Calculations on the gas-phase reaction InH2Cl + H2 → InH3 + HCl with transition-state theory with Eckart tunneling on ωB97M-V//ωB97X-D3(BJ) (remark: this method missed its lab check on rates) yield a log10 k_HPL at 100 °C (k in cm³/molecule/s) of -29.0, a log10 k_HPL at 200 °C (k in cm³/molecule/s) of -25.3, a log10 k_HPL at 300 °C (k in cm³/molecule/s) of -22.9 and a log10 k_HPL at 400 °C (k in cm³/molecule/s) of -21.2.

With PBEsol ΔSCF on r2SCAN+rVV10 geometries, we obtain for an N atom (bonded to 2 C and Si) of intact adsorbed SiH3(NiPr2) on clean (-111) face of ZrO2 in the monoclinic phase (surface coverage 0.75 nm⁻²) (remark: not checked against measurements) a N 1s core-level shift (CLS) referenced to N coordinated by 2 C and Si in gas-phase SiH3(NiPr2) of -0.72 eV.

Calculations on interstitial O in amorphous Ga-Zn oxide (Ga:Zn = 1:5) (at a site where it rests at charge 0 as a peroxide ion, with O bonded to Zn at 2.02 Å, Zn at 2.03 Å, Zn at 2.10 Å, and O bonded to Zn at 1.96 Å, Zn at 2.16 Å) with HSE06 (relaxed in HSE06) (remark: a learned potential made the glass; not checked against measurements, and a related check on crystals missed; one site in one model; includes a lasting rearrangement of the glass) yield a (0/-1) level's depth below the conduction band minimum of 0.85 eV and a (0/-1) level relative to the valence band maximum of 1.67 eV.

Calculations on Al lattice sites left vacant at random in Al2La [Fd-3m, no. 227] (c = 5.9/100 per lattice site, or 9% relative to Al sites only, static ions, directional average) with PBEsol + Kubo-Greenwood yield a ρ_0 of 96.4 micro-ohm cm and a residual resistivity per unit defect concentration of 16 μΩ cm per % of sites.

With HSE06 on r2SCAN geometries, we obtain for an In atom (bonded to 6 O; to 5 O without the defect; 3.44 Å from the defect) at an O vacancy holding one H (charge +1; as H on metal; the missing O was bonded to 3 Ga; nearest metals Ga at 1.9 Å, Ga at 1.9 Å, Ga at 2.6 Å, In at 3.2 Å and Ga at 3.3 Å) in amorphous oxide of In and Ga in the atomic ratio 1:2 (remark: such values missed their lab check, which had only other elements; a learned potential made the glass) a ¹¹⁵In NMR quadrupolar coupling parameter C_Q of -156 MHz.

With HSE06 ΔSCF on r2SCAN+rVV10 geometries, we obtain for a surface O atom (bonded to 3 Al, and to Si of the adsorbate; 2.6 Å below the adsorbate-free surface's top heavy atom) beside the adsorbed product of the step O-H* + SiH2(NEt2)2 → O-SiH2(NEt2)* + HNEt2 on chlorinated alpha-Al2O3 (0001) with 5.1 terminal Cl per nm² plus 5.1 bridging OH per nm² (surface coverage 0.73 nm⁻²) (remark: its lab check passed, but had no case like this; the product may have lower forms) an O 1s core-level binding energy (CLBE, from the surface's pre-adsorption vacuum level, aligned to one measured peak) of 538.83 eV and an E_B(O 1s) − E_B(substrate O 1s) of 0.75 eV.

Calculations on a Ga atom (neighbours O at 1.82, 1.87, 1.88, 2.08 and 2.28 Å; nearest metal Zn at 2.90 Å; 2.42 Å from the defect) at interstitial H (charge +1; as a hydroxyl; nearest metals Zn at 2.4 Å, Ga at 2.4 Å, Zn at 2.4 Å, Ga at 2.6 Å and Zn at 3.0 Å) in amorphous oxide of Ga and Zn in the atomic ratio 1:1 with HSE06 ΔSCF on r2SCAN geometries (remark: not checked against measurements; a learned potential made the glass; without the cell's charged background, about 0.2 eV higher per unit of positive charge) yield a Ga 2p XPS binding energy shift vs. the mean over Ga atoms in the defect-free film of 0.78 eV.

With r2SCAN+rVV10//rev-vdW-DF2, we obtain for WBr5 + 5/8 Si2H6 → W + 5/4 SiBr4 + 15/8 H2 (solid W, all other species gaseous) (remark: this method missed its lab check, putting depositions too far uphill) a ΔE_el for the reaction of -3.00 eV, a free energy change of the reaction at 200 °C, 1 bar of each gas of -3.69 eV, a free energy change of the reaction at 300 °C, 1 bar of each gas of -3.82 eV and a free energy change of the reaction at 400 °C, 1 bar of each gas of -3.95 eV.

With HSE06, we obtain for a Li atom occupying a Ga lattice site next to an In atom occupying a Ga lattice site (LiGa–InGa) in gallium mononitride (charge -1, spin 1/2, about Cs symmetry, nucleus: Li with 4 N at 1.95 to 2.36 Å, part of the defect, 2.36 Å from the atom with the most spin) a PAW-sphere p spin population of the atom of 0.002 electrons.

Calculations on CH3CH(CH3)NC(CH3)N on the Al-precovered (12.8 atoms nm⁻²), Al/Ni-terminated NiAl(110) surface (A = 0.94 nm²) with rev-vdW-DF2 (remark: the surface itself rearranges) yield a shortest C–Al bond length between adsorbate and surface of 2.40 Å, a shortest N–Al bond length between adsorbate and surface of 1.95 Å, a longest intra-adsorbate C-C bond length of 1.53 Å and a longest intra-adsorbate C-N bond length of 1.46 Å.

With ωB97M-V/SMD//B3LYP-D4, we obtain for the peracetic-acid-mediated oxidation of the Si-C linkage of Si(OSiH3)2(OH)-CH3 (cluster model of low-k OSG) in water (1 M etchant, +3 explicit H2O, multi-step oxidation) (remark: this method missed its lab check) an electronic energy of the pre-reaction complex with respect to the separated reactants of -42.8 kJ mol⁻¹, a TS1 electronic energy relative to infinitely separated reactants (Si-O bond forming, 3 H transfers) of 42.1 kJ mol⁻¹, an electronic energy ΔE of the addition intermediate referenced to the free reactants of 3.1 kJ mol⁻¹ and a ΔE_el(separated reactants → product complex) of -387.2 kJ mol⁻¹.

With HSE06, we obtain for a Sc atom occupying a Hf lattice site next to a F atom occupying an O lattice site (ScHf–FO) in hafnium zirconate [Pc, no. 7] (polar orthorhombic phase, Hf and Zr in alternate (001) planes, charge -1, spin 1/2, on the O site with 2 Hf and 1 Zr at a mean 2.11 Å, about C1 symmetry, nucleus: Sc with 6 O at 2.11 to 2.34 Å and 1 F at 2.13 Å, part of the defect, 3.97 Å from the atom with the most spin) a spin density integrated over the atom's Voronoi cell of 0.002 electrons and a N_d↑ − N_d↓ in the atom's PAW sphere of 0.001 electrons.

Calculations on a Si atom (bonded to H and 3 N, and to O of the surface) of intact adsorbed SiH(NMe2)3 on bare monoclinic HfO2(-111) (coverage 0.76 per nm²) with HSE06 ΔSCF on r2SCAN+rVV10 geometries (remark: its lab check passed, but had no case like this) yield a Si 2p3/2 core-level binding energy (CLBE, from the surface's pre-adsorption vacuum level, aligned to one measured peak) of 107.05 eV.

With r2SCAN molecular dynamics, we obtain for one impact of a neutral 25 eV Ar atom on (101) face of low-cristobalite SiO2 carrying 4.9 Cl atoms per nm² (normal incidence, aimed 0.1 Å from the highest Si atom, on a line passing 0.79 Å from an Cl 1.9 Å above the top and 0.10 Å from an Si at the top, slab at 0 K, depths below the host's highest atom, negative above it) (remark: one trajectory, not a mean) a projectile depth position (t = 40.1 fs) of -2.51 Å, a projectile depth position (t = 51 fs) of -2.23 Å, a projectile depth position (t = 74.7 fs) of -1.79 Å, a projectile depth position (t = 131 fs) of -1.81 Å, a projectile depth position (t = 242 fs) of -3.57 Å and a projectile depth position (t = 315.5 fs) of -4.78 Å.

With r2SCAN, we obtain for interstitial Fe (Fe_i) diffusion in zinc monoxide (path: the lowest for long-range travel within one plane, charge +2) (remark: a rival form or path lies close; the supercell may bias an open shell's anisotropy; not checked against measurements) a migration barrier at a hydrostatic volumetric strain of -1.5% of 0.340 eV, a migration barrier at a hydrostatic volumetric strain of +1.5% of 0.260 eV, a migration energy at -2% biaxial strain in the (001) plane of 0.327 eV, a migration energy at +2% biaxial strain in the (001) plane of 0.258 eV, a lowest migration barrier over all orientations with uniaxial stress along [100] giving -1% strain of 0.288 eV and a lowest migration barrier over all orientations with uniaxial stress along [100] giving +1% strain of 0.276 eV.

Calculations on NbCl5 adsorbed on Si-terminated NbSi2(10-12) precovered with 5.2 I per nm² (1.53 nm² cell) with RPBE//rev-vdW-DF2 (remark: the same calculation in rev-vdW-DF2 missed its lab check on clean surfaces; it may split as it lands; the clean surface was searched harder than the layer; it binds differently on the clean surface) yield a shift in adsorption energy vs. the clean surface (positive if weaker) of 1.12 eV.

Calculations on an additional Cl atom in a-Ta50C25N25 (in one cell, at the most stable site, with nearby atoms Ta 2.40, Ta 2.44, C 2.56, Ta 2.63, C 2.75 Å away, without zero-point energy) with RPBE on rescaled r2SCAN geometries (remark: not checked against measurements; the glass itself settled at a site, which makes this unsure; a most stable site has a host atom moved to another place, and a lower one may have been missed; a learned potential made the glass) yield a ΔE_sol per atom from Cl2(g) at the lowest-energy site of -0.34 eV.

Calculations on near-interfacial oxygen vacancy in the GeO2/Ge(110) system (distance to interface 1 = 0.6 Å, in a-GeO2, Ge coordination number 2) with HSE06 (remark: one site in one model; one charge is only metastable; this method missed its lab check) yield an energy of the +2/+1 charge transition level above the valence-band maximum of germanium of -0.52 eV, a CTL (+2/+1) depth below the Ge CBM of 1.18 eV, a (+2/+1) charge transition level above the a-GeO2 VBM of 2.69 eV, a trap depth below the conduction band of amorphous GeO2, +2/+1 transition of 2.50 eV, an energy of the +2/0 charge transition level above the valence-band maximum of germanium of -0.68 eV and a CTL (+2/0) depth below the Ge CBM of 1.34 eV.

With r2SCAN, we obtain for the 13 O atoms (those within 4 Å of the defect) at an O vacancy (charge +2; the missing O was bonded to 1 In, 1 Ga and 1 Zn; nearest metals Zn at 2.2 Å, In at 2.4 Å, Ga at 2.7 Å, Ga at 3.2 Å and Ga at 3.8 Å) in amorphous phase of In-Ga-Zn-O with 1:4:1 cation stoichiometry (remark: not checked against measurements; a learned potential made the glass; without the cell's charged background, about 0.2 eV higher per unit of positive charge) an average defect-induced change in the initial-state O 1s binding energy of the same atoms of 0.21 eV.

Calculations on the reaction Hf* + 4 F* + 4 HCOOH(g) → Hf(HCOO)4(g) + 4 HF(g) at the added Hf atom (originally bonded to 6 F) on HfF4(100) surface with one added formula unit of HfF4 (cell area 1.52 nm²) with HSE06-D3(BJ)//r2SCAN+rVV10 (remark: r2SCAN+rVV10 missed its lab check on which materials etch) yield an overall reaction energy per atom removed of 2.43 eV.

Calculations on the elementary step CH2CO* + * → CH2C* + O* on Ir(100) with r2SCAN+rVV10//rev-vdW-DF2 (remark: the same calculation in rev-vdW-DF2 missed its lab check) yield an activation energy (E_a) relative to the adsorbed reactant state of 0.89 eV and an apparent activation barrier, referenced to the gas-phase reactant of -1.86 eV.

With PBEsol at r2SCAN's lattice, we obtain for Al on Ti's site next to N on O's site in anatase TiO2 [I41/amd] (charge +4, C1 symmetry, local vibrational mode: the 2nd highest of 4, an asymmetric O-N-O stretch) (remark: its lab check passed, but had no case like this; the structure may be metastable in r2SCAN) a harmonic wavenumber of 1241 1/cm.

Calculations on H_i near the h-BN/1L-WSe2 interface (depth 0.5 Å in 1L-WSe2 (from interface 2), 1 N neighbours at q = +1, 1 B neighbours at q = -1) with HSE06+D3(BJ) (remark: one site in one model) yield a spin-only total magnetic moment of the supercell, charge state +1 of 0.00 Bohr magnetons, a length of the shortest bond formed by the H atom, with N, charge state +1 of 1.062 Å and an intrinsic atomic orbital charge, H atom, q = +1 of 0.32 e.

With r2SCAN with HSE06 band edges, we obtain for an Er atom occupying an Al lattice site (ErAl) in AlGa3P4 [P-43m, no. 215] (ordered phase of the alloy, optimal growth conditions for incorporation, chemical potentials of -2.61 eV (Er) and -0.44 eV (Al) relative to their elemental references) (remark: the guest's 4f shell is frozen; not checked against measurements) a formation energy E_f of the defect with charge 0 for a Fermi level at the top of the valence band of 2.43 eV and a formation energy for E_F in the middle of the band gap of 2.43 eV.